## cubic potassium hexafluoroaluminate
r²SCAN results
Al–F nearest-neighbor distance: 1.81 Å
K–F nearest-neighbor distance: 2.47 Å

## BaAgAuIn (space group R3m)
r²SCAN results
Ag–In nearest-neighbor distance: 2.83 Å
Au–In nearest-neighbor distance: 2.83 Å
Ba–Ag nearest-neighbor distance: 3.37 Å

## monoclinic Al1 Cs3 P2 (space group #14)
r2SCAN+rVV10 results
Al–P nearest-neighbor distance: 2.24 Å
Cs–P nearest-neighbor distance: 3.51 Å
Cs–Al nearest-neighbor distance: 3.58 Å

## triclinic Br6 Hg1 Rb2 Zn2 (space group #2)
r2SCAN+rVV10 results
Zn–Br nearest-neighbor distance: 2.35 Å
Rb–Br nearest-neighbor distance: 3.45 Å
Hg–Br nearest-neighbor distance: 3.64 Å

## trigonal cesium tellurite (space group #150)
r2SCAN+rVV10 results
Te–O nearest-neighbor distance: 1.86 Å
Cs–O nearest-neighbor distance: 2.95 Å

## monoclinic Ag1 P3 S6 (space group #13)
r2SCAN+rVV10 results
P–S nearest-neighbor distance: 1.98 Å
Ag–S nearest-neighbor distance: 2.60 Å

## tetragonal Cu1 Sn4 Sr2 Zn3 (space group #115)
r²SCAN results
Zn–Sn nearest-neighbor distance: 2.62 Å
Cu–Sn nearest-neighbor distance: 2.70 Å
Sr–Sn nearest-neighbor distance: 3.48 Å

## BaBiMgF7 (space group P21/c)
r²SCAN results
Mg–F nearest-neighbor distance: 1.91 Å
Bi–F nearest-neighbor distance: 2.21 Å
Ba–F nearest-neighbor distance: 2.65 Å

## cubic Be2 Co1 Pt1 (space group #225)
r²SCAN results
Co–Be nearest-neighbor distance: 2.35 Å
Pt–Be nearest-neighbor distance: 2.35 Å

## triclinic Mg1 O10 P2 Sb2 (space group #1)
r²SCAN results
P–O nearest-neighbor distance: 1.50 Å
Sb–O nearest-neighbor distance: 1.87 Å
Mg–O nearest-neighbor distance: 1.95 Å

## monoclinic Ag2 Cl8 Na1 Pt1 (space group #10)
r2SCAN+rVV10 results
Pt–Cl nearest-neighbor distance: 2.33 Å
Ag–Cl nearest-neighbor distance: 2.51 Å
Na–Cl nearest-neighbor distance: 2.75 Å

## Pr5Si4 (space group P41212)
r²SCAN results
Si–Si nearest-neighbor distance: 2.44 Å
Pr–Si nearest-neighbor distance: 3.00 Å

## Ca2GaTaO6 (space group C2/m)
r²SCAN results
Ga–O nearest-neighbor distance: 1.97 Å
Ta–O nearest-neighbor distance: 1.98 Å
Ca–O nearest-neighbor distance: 2.32 Å

## Cs3NaAg2As2 (space group Pm)
r2SCAN+rVV10 results
Ag–As nearest-neighbor distance: 2.52 Å
Na–As nearest-neighbor distance: 3.16 Å
Cs–As nearest-neighbor distance: 3.51 Å
Cs–Na nearest-neighbor distance: 3.66 Å

## tetragonal Al5 Y4 Zr1 (space group #123)
r²SCAN results
Al–Al nearest-neighbor distance: 2.83 Å
Zr–Al nearest-neighbor distance: 2.92 Å
Y–Al nearest-neighbor distance: 3.12 Å

## Na2BiPuSe4 (space group P2/m)
r2SCAN+rVV10 results
Pu–Se nearest-neighbor distance: 2.93 Å
Bi–Se nearest-neighbor distance: 2.94 Å
Na–Se nearest-neighbor distance: 3.01 Å

## hexagonal Ge1 Rh1 Sc1 (space group #189)
r²SCAN results
Rh–Ge nearest-neighbor distance: 2.51 Å
Sc–Ge nearest-neighbor distance: 2.77 Å

## monoclinic Mn1 Te6 Tl2 V2 (space group #12)
r2SCAN+rVV10 results
V–Te nearest-neighbor distance: 2.72 Å
Mn–Te nearest-neighbor distance: 2.73 Å
Tl–Te nearest-neighbor distance: 3.29 Å

## Cs2ReCl6 (space group Fm-3m)
r2SCAN+rVV10 results
Re–Cl nearest-neighbor distance: 2.37 Å
Cs–Cl nearest-neighbor distance: 3.60 Å

## cubic Cs2 F6 Na1 Nb1 (space group #225)
r²SCAN results
Nb–F nearest-neighbor distance: 2.10 Å
Na–F nearest-neighbor distance: 2.34 Å
Cs–F nearest-neighbor distance: 3.14 Å

## orthorhombic B1 Pd1 Pt1 (space group #31)
r²SCAN results
Pt–B nearest-neighbor distance: 2.10 Å
Pd–B nearest-neighbor distance: 2.15 Å

## tetragonal Cd1 Ce2 Pt2 (space group #127)
r²SCAN results
Ce–Pt nearest-neighbor distance: 2.91 Å
Pt–Cd nearest-neighbor distance: 3.06 Å

## CsS3 (space group P-1)
r2SCAN+rVV10 results
S–S nearest-neighbor distance: 2.03 Å
Cs–S nearest-neighbor distance: 3.50 Å

## Mn3SnCl8 (space group R-3m)
r2SCAN+U+rVV10 results
Mn–Cl nearest-neighbor distance: 2.55 Å
Sn–Cl nearest-neighbor distance: 2.79 Å